DFT results

At the PBEsol level, BAlN2 (space group Pca2_1, no. 29) shows a hole mass (harmonic mean over directions) of 0.656 m_e. According to PBEsol, CdSrCs2Sb2 (space group P-4m2, no. 115) has a hole mass (harmonic mean over directions) of 0.677 m_e, a shear modulus (Hill average) of 9.48 GPa, a Young's modulus (Hill average) of 24.36 GPa, an elastic constant C11 of 36.06 GPa and an elastic constant C12 of 12.48 GPa. At the PBEsol level, AlGaInScSe6 (space group R3, no. 146) shows a hole mass (harmonic mean over directions) of 0.396 m_e, a shear modulus (Hill average) of 14.54 GPa, a Young's modulus (Hill average) of 38.89 GPa, an elastic constant C11 of 72.98 GPa and an elastic constant C12 of 35.11 GPa. According to HSE06, MgRb2H4 (space group I4/mmm, no. 139) (remark: doubtful) has a hole mass (harmonic mean over directions) of 1.426 m_e. According to WC, ScGaO3 (space group P63/mmc) has a hole mass (harmonic mean over directions) of 0.616 m_e. According to rev-vdW-DF2, HfZr2PtS8 (space group P2/m) has a hole mass (harmonic mean over directions) of 0.911 m_e. At the PBEsol level, ordered Mg0.8Zn0.2Se (space group R3m, no. 160) shows a hole mass (harmonic mean over directions) of 0.452 m_e, a shear modulus (Hill average) of 16.65 GPa, a Young's modulus (Hill average) of 45.03 GPa, an elastic constant C11 of 78.12 GPa and an elastic constant C12 of 38.70 GPa. According to r²SCAN+rVV10, C6HI2N3O6 (space group C2, no. 5) (remark: doubtful) has a hole mass (harmonic mean over directions) of 4.677 m_e. According to HSE06+D3(BJ), C6H2F4O2 (space group P2_1/c, no. 14) (biaxially strained by +3% in the (010) plane) (remark: doubtful) has a hole mass (harmonic mean over directions) of 3.095 m_e. At the EV93 level, Zn3NaTlO4 (space group Cm, no. 8) (remark: doubtful) shows a hole mass (harmonic mean over directions) of 1.694 m_e. According to r2SCAN, Ga2InSc3N6 (space group Amm2, no. 38) has a hole mass (harmonic mean over directions) of 0.613 m_e. According to LDA, Mg2Zn3Se4Te (space group Imm2) has a hole mass (harmonic mean over directions) of 0.644 m_e.